{"formula": "GaP", "sg": "R-3m", "case": "(0001) surface, 6.4 Å film", "measured": "GaP (F-43m): electron affinity = 4 eV (300 K)", "xc": "PBE", "electron affinity (EA) [eV]": 3.20}
{"formula": "H1 Na1 (110) surface", "sg": "Fm3̄m, cubic", "case": "8.5 Å thick layer", "xc": "PBEsol", "electron affinity (EA) [eV]": 1.41}
{"formula": "Mg1 Te5 Zn4 (112̄0) surface", "sg": "R3m, rhombohedral", "case": "6.6 Å thick layer", "xc": "PBE", "electron affinity (EA) [eV]": 3.52}
{"formula": "Cu1 In1 Te2 (110) surface", "sg": "I4̄2d, tetragonal", "case": "4.4 Å thick layer", "xc": "PBEsol", "electron affinity (EA) [eV]": 3.89}
{"formula": "N1 O1 Ta1 (001) surface", "sg": "C2/m, monoclinic", "case": "12.8 Å thick layer", "xc": "PBE", "electron affinity (EA) [eV]": 4.37}
{"formula": "Hf1 O4 Ti1 (100) surface", "sg": "I4̄m2, tetragonal", "case": "5.8 Å thick layer", "xc": "LDA", "electron affinity (EA) [eV]": 4.26}
{"formula": "Al1 B1 N2 (112̄0) surface", "sg": "P3m1, trigonal", "case": "5.7 Å thick layer", "xc": "HSE06", "electron affinity (EA) [eV]": 2.39}
{"formula": "fluorite-type SrF₂ (311) surface", "case": "8.8 Å thick layer", "xc": "HSE06@PBE", "electron affinity (EA) [eV]": 1.26}
{"formula": "Al1 N1", "case": "film, in (110) orientation,, thickness t ≈ 11 Å", "xc": "HSE06", "electron affinity (EA) [eV]": 2.61}
{"formula": "1T-HfS₂", "sg": "P3̄m1, trigonal", "case": "two-dimensional crystal, 4 ML", "xc": "LDA", "electron affinity (EA) [eV]": 5.53}
{"formula": "Al1 As3 Ga3 P1 (010) surface", "sg": "Cm, monoclinic", "case": "7.9 Å thick layer", "xc": "HSE06@PBE", "electron affinity (EA) [eV]": 3.80}
{"formula": "LiSbSe2", "sg": "Cm", "case": "(010) surface, 11.4 Å film", "xc": "HSE06@PBE", "electron affinity (EA) [eV]": 4.14}